Calculated properties

| Crystal | Symmetry | Functional | Interband part of Im ε(ω) at a photon energy of 3 eV | Interband part of Im ε(ω) at a photon energy of 5 eV |
|---|---|---|---|---|
| Au2GaSc | P63/mmc | r2SCAN | 14 | 8.7 |